r2SCAN+D3(BJ)-ATM predicts that CsRb₂KAu₂Bi₂ [No. 6] has an effective mass of electrons of 0.27 m_e.
SCAN gives Pt₃B [No. 182] an electronic DOS in a window of about ±0.2 eV centered on the Fermi energy of 0.350 states/eV per atom.
r2SCAN+rVV10 gives Y₆AlGaCN [No. 216] a ΔEf of -0.90 eV per atom.
HSE06 predicts that Mg₂Sc₂Zn [No. 139] has a theoretical electronic band gap of 0.00 eV.
LDA predicts that Cu2Al2SSe3 [C2] has a ΔEf of -0.68 eV per atom.
PET-OMat-S+D3(BJ) (machine-learned potential) gives cubic diamond (C) (biaxially strained by -3% in the (110) plane) an E_strained − E_unstrained of 40.70 meV/atom and a ⟨σ∥⟩ (tension positive) of -40.85 GPa.
PBEsol gives CaMnCr₄Se₈ [No. 216] an average volume per atom of 22.0 Å³/atom.
PET-OMAD-S (machine-learned potential) gives Si₃C [No. 157] a ΔEf of 0.06 eV per atom.
PBEsol+D3 predicts that ordered Mg₀.₇₅Cd₀.₂₅O [No. 47] has an average volume per atom of 10.4 Å³/atom.
MS1 predicts that BaPdCuGa [R3m] has a ΔEf of -0.50 eV per atom.
MS1 gives Zr₆CdAg [No. 200] a theoretical electronic band gap of 0.00 eV.
optB88-vdW gives Si₃Se₄ [No. 55] (remark: doubtful: it includes the strain energy of another functional's geometry) a ΔEf of -0.05 eV per atom.
HSEsol gives AuAs [No. 139] a theoretical electronic band gap of 0.00 eV.
HSE06+BSE gives ScO2 [C2/m] (+1.5% uniaxial strain along [100]) a binding energy of the lowest Q = 0 exciton of 0.748 eV, a photon energy of the first optically allowed exciton resonance of 4.612 eV and a refractive index at 589 nm including excitonic effects of 2.172.
TM predicts that HfOsP [No. 189] (in the unit cell of TiOsP) has an electronic DOS in a window of about ±0.2 eV centered on the Fermi energy of 0.545 states/eV per atom.
r²SCAN predicts that VCu₄ [No. 12] (remark: not the ground state) has a bulk modulus K of 149 GPa.
r²SCAN gives BaFe₂Si₂N [No. 139] a net magnetic moment μ of 0.59 μB per atom.
BEEF-vdW gives WIr₂Ga [No. 123] a ΔEf of -0.35 eV per atom.
rVV10 predicts that Y₄SeS₃Cl₄ [No. 42] has an effective mass of electrons of 0.72 m_e.
optPBE-vdW predicts that HfPdGeSi [No. 31] has a ΔEf of -0.38 eV per atom.
HISS gives Ti₂RhPt [No. 123] a theoretical electronic band gap of 0.00 eV.
r²SCAN gives CsRb₃Pd₂Te₄ [No. 5] an orientationally averaged effective hole mass (harmonic average) of 0.631 m_e, a highest phonon frequency at q = 0 for the cell used in the calculation of 190.3 cm^-1 and a formation energy referenced to the Immm phases of Cs₂PdTe₂ and Rb₂PdTe₂ of 3.623 meV/atom.
r²SCAN gives CdBe3S3Se [Pmm2] an orientationally averaged effective hole mass (harmonic average) of 0.535 m_e.
r²SCAN gives Mg₂LiInS₄ [No. 121] (remark: without LO-TO splitting) a highest optical phonon frequency at Γ of 365 cm^-1.